Calculated properties

| crystal | symmetry | functional | theoretical energy gap [eV] | observed |
|---|---|---|---|---|
| Bi2Ge2Te3Se2 | P-3m1, #164 | r²SCAN+D4 | 0.82 | - |
| V2AlB6 | R-3m, #166 | DFT-PBE | 0.00 | - |
| CsIn2CrCl6 | Cm, #8 | r²SCAN+U | 1.32 | - |
| LuHf2TaO8 | I-42m, #121 | hybrid DFT (HSE06) | 5.93 | - |
| half-Heusler ScAuSn | - | DFT (r2SCAN) | 0.22 | - |
| NaCl | - | PBE0 | 7.18 | band gap 8.5 eV (rock-salt, approximate) |
| LiBiO3 | R3c | DFT (r2SCAN) | 1.11 | LiBiO3 (Pccn): optical gap 1.7 eV (diffuse reflectance) |
| Tl2RaF4 | I4/mmm, #139 | DFT-PBE | 3.86 | - |
| KB3H8 | Cmcm | DD-r²SCANH | 9.09 | - |
| CaFe4As2 | P42/mnm, #136 | DFT (r2SCAN) | 0.00 | - |
| marcasite-type MnSb2 | Pnnm | DFT-PBE | 0.00 | - |
| Mg2SiSe4 | I-4, #82 | HSEsol | 3.18 | - |
| La5S8I15 | P1, #1 | DFT (r2SCAN) | 2.19 | - |
| alpha-CsCl | - | hybrid DFT (HSE06) | 6.53 | band gap 8.3 eV |
| Mg2CO4 | Fd-3m, #227 | DD-r²SCANH | 7.13 | - |
| Na2CoH5 | Fmm2, #42 | DFT (r2SCAN) | 0.59 | - |
| NaZn4Sb2As | R-3m | DFT (r2SCAN) | 0.00 | - |
| Sr6ThO8 | Cmmm, #65 | DFT (r2SCAN) | 3.98 | - |
| RbCd(NO2)3 | R3, #146 | hybrid DFT (HSE06) | 4.19 | - |
| Zr2Ir3Al | R-3m, #166 | DFT (r2SCAN) | 0.00 | - |
| AgReO4 | I41/a | hybrid DFT (HSE06) | 3.62 | - |
| SrAg6O8 | Pm-3, #200 | DFT (r2SCAN) | 0.00 | - |
| (HClO)(Cl2O) | P21, #4 | hybrid DFT (HSE06) | 3.48 | - |
| FePt2Cu | P4/mmm | DFT (r2SCAN) | 0.00 | - |